Computed values

At the r²SCAN level, Ba3SrAu2O (Immm) (remark: doubtful: the cell and its end members may not have kept one structure) shows an energy relative to the composition-weighted average of Ba₄Au₂O and Sr₄Au₂O in their I4/mmm forms of -13.49 meV atom⁻¹.